bare Ru(0001) surface, tricarbonyl(1,3-cyclohexadiene)ruthenium adsorbed on a full inhibitor layer of bis(dimethylamino)dimethylsilane (bound by SiMe2(NMe2)2 → SiC6H17N2* + ½ H2; 1.9 per nm²), A = 1.57 nm², P = 10 Pa; transition-state theory on optB88-vdW//r2SCAN+rVV10 (remark: not checked against measurements; it binds more strongly between the inhibitors; with estimated vibrations); log10 θ<sub>eq</sub> of the intact molecule at 250 °C, neglecting reactions -8.1
bare W(110) surface, tricarbonyl(trimethylenemethane)ruthenium adsorbed on a full inhibitor layer of butylphosphonic acid (bound by BuPO3H2 → PC4H10O3* + ½ H2; 5.4 per nm²), A = 1.48 nm², P = 10 Pa; transition-state theory on rev-vdW-DF2//r2SCAN+rVV10 (remark: not checked against measurements; with estimated vibrations); log10 θ<sub>eq</sub> of the intact molecule at 250 °C, neglecting reactions -11.0
clean (100) surface of TiN, octylphosphonic acid adsorbed, A = 1.78 nm², P = 10 Pa; transition-state theory on rev-vdW-DF2//r2SCAN+rVV10 (remark: not checked against measurements; crowded by its periodic images; the adsorbed molecule has all but reacted); log10 θ<sub>eq</sub> of the intact molecule at 250 °C, neglecting reactions -1.9
Si(110), with one H on each top Si atom, SiH4 adsorbed, 1.25 nm² cell, gas at 10 Pa; transition-state theory on rev-vdW-DF2//r2SCAN+rVV10 (remark: not checked against measurements); log10 θ<sub>eq</sub> of the intact molecule at 250 °C, neglecting reactions -8.4
model native oxide of Cu: Cu<sub>2</sub>O(100), bridging OH coverage 5.6 per nm², tetrakis(dimethylamido)hafnium adsorbed on a full inhibitor layer of butylphosphonic acid (bound by BuPO3H2 + OH* → PC4H10O3* + H2O; 5.6 per nm²), less one molecule per cell,, A = 1.43 nm², P = 10 Pa; transition-state theory on rev-vdW-DF2//r2SCAN+rVV10 (remark: not checked against measurements; the reference layer relaxed to a lower form; with estimated vibrations); log10 θ<sub>eq</sub> of the intact molecule at 250 °C, neglecting reactions -10.0
methylated amorphous SiO2 (a model of SiOCH), with 2.8 Si-CH3 and 1.4 OH per nm², tris(acetylacetonato)ruthenium adsorbed on a full inhibitor layer of (dimethylamino)trimethylsilane (bound by SiMe3(NMe2) + H* → SiC3H9* + C2H7N; 0.7 per nm²), 1.45 nm² cell, gas at 10 Pa; transition-state theory on optB88-vdW//r2SCAN+rVV10 (remark: not checked against measurements; crowded by its periodic images; one patch of a glass that a learned potential made; the slab may have a lower form; with estimated vibrations); log10 θ<sub>eq</sub> of the intact molecule at 250 °C, neglecting reactions -1.6
amorphous Al<sub>2</sub>O<sub>3</sub> with 7.2 OH/nm², MoO2Br2 adsorbed on a full inhibitor layer of bis(dimethylamino)dimethylsilane (bound by SiMe2(NMe2)2 + H* → SiC4H12N* + C2H7N; 1.8 per nm²), less one molecule per cell,, A = 1.11 nm², P = 10 Pa; transition-state theory on optB88-vdW//r2SCAN+rVV10 (remark: not checked against measurements; one patch of a glass that a learned potential made; the slab has a lower form; with estimated vibrations); log10 θ<sub>eq</sub> of the intact molecule at 400 °C, neglecting reactions -3.6
a-MoO<sub>3</sub> surface (4.1 OH nm⁻²) representing the native oxide of molybdenum, MoO2Cl2 adsorbed on a full inhibitor layer of 3-hexyne (bound by hexyne + H* → C6H11*; 2.7 per nm²), less one molecule per cell,, A = 1.46 nm², P = 10 Pa; transition-state theory on HSE06-D3(BJ)//r2SCAN+rVV10 (remark: not checked against measurements; one patch of a glass that a learned potential made; with estimated vibrations); log10 θ<sub>eq</sub> of the intact molecule at 400 °C, neglecting reactions -8.3
hydroxylated (-111) surface of monoclinic ZrO<sub>2</sub>, with 4.5 bridging OH groups per nm², bis(ethylcyclopentadienyl)ruthenium adsorbed on a full inhibitor layer of aniline (bound by aniline + OH* → C6H6N* + H2O; 2.3 per nm²), less one molecule per cell,, A = 1.33 nm², P = 10 Pa; transition-state theory on r2SCAN+rVV10 (remark: not checked against measurements; with estimated vibrations); log10 θ<sub>eq</sub> of the intact molecule at 250 °C, neglecting reactions -3.7
amorphous Ta<sub>2</sub>O<sub>5</sub> with 4.7 OH/nm², MoO2Cl2 adsorbed on a full inhibitor layer of butanethiol (bound by BuSH + OH* → C4H9S* + H2O; 3.1 per nm²), A = 1.27 nm², P = 10 Pa; transition-state theory on rev-vdW-DF2//r2SCAN+rVV10 (remark: not checked against measurements; one patch of a glass that a learned potential made; the slab has a lower form; with estimated vibrations); log10 θ<sub>eq</sub> of the intact molecule at 400 °C, neglecting reactions -9.2
bare Co(0001), MoCl5 adsorbed, 0.84 nm² cell, gas at 10 Pa; transition-state theory on optB88-vdW//r2SCAN+rVV10 (remark: not checked against measurements; the adsorbed molecule has a nearly broken bond); log10 θ<sub>eq</sub> of the intact molecule at 250 °C, neglecting reactions 0.0
amorphous HfO<sub>2</sub> with 6.7 OH/nm², tetrakis(dimethylamido)hafnium adsorbed on a full inhibitor layer of (diethylamino)trimethylsilane (bound by SiMe3(NEt2) + H* → SiC3H9* + C4H11N; 2.5 per nm²), A = 1.19 nm², P = 10 Pa; transition-state theory on HSE06-D3(BJ)//r2SCAN+rVV10 (remark: not checked against measurements; one patch of a glass that a learned potential made; with estimated vibrations); log10 θ<sub>eq</sub> of the intact molecule at 250 °C, neglecting reactions -6.4
bare Mo(110) surface, bis(ethylcyclopentadienyl)ruthenium adsorbed on a full inhibitor layer of (dimethylamino)trimethylsilane (bound by SiMe3(NMe2) → SiC5H14N* + ½ H2; 2.0 per nm²), less one molecule per cell,, A = 1.54 nm², P = 10 Pa; transition-state theory on rev-vdW-DF2//r2SCAN+rVV10 (remark: not checked against measurements; with estimated vibrations); log10 θ<sub>eq</sub> of the intact molecule at 250 °C, neglecting reactions 0.0
a-Si<sub>3</sub>N<sub>4</sub> surface bearing 4.3 NH<sub>2</sub> groups and 4.3 NH groups per nm², RuO4 adsorbed on a full inhibitor layer of benzotriazole (bound by benzotriazole + NH2* → C6H4N3* + NH3; 3.4 per nm²), less one molecule per cell,, A = 1.16 nm², P = 10 Pa; transition-state theory on rev-vdW-DF2//r2SCAN+rVV10 (remark: not checked against measurements; one patch of a glass that a learned potential made; the slab has a lower form; with estimated vibrations); log10 θ<sub>eq</sub> of the intact molecule at 250 °C, neglecting reactions -6.8
bare (001) face of TiSi<sub>2</sub> in the C54 structure (Strukturbericht notation), MoCl5 adsorbed on a full inhibitor layer of pyridine (bound by pyridine → C5H4N* + H*; 3.8 per nm²), A = 1.57 nm², P = 10 Pa; transition-state theory on r2SCAN+rVV10 (remark: not checked against measurements; the slab has a lower form; with estimated vibrations); log10 θ<sub>eq</sub> of the intact molecule at 400 °C, neglecting reactions 0.0
bare Cu(111) surface, RuO4 adsorbed on a full inhibitor layer of trichloro(propyl)silane (bound by Si(nPr)Cl3 → SiC3H7Cl2* + Cl*; 2.0 per nm²), less one molecule per cell,, A = 1.48 nm², P = 10 Pa; transition-state theory on optB88-vdW//r2SCAN+rVV10 (remark: not checked against measurements; with estimated vibrations); log10 θ<sub>eq</sub> of the intact molecule at 250 °C, neglecting reactions 0.0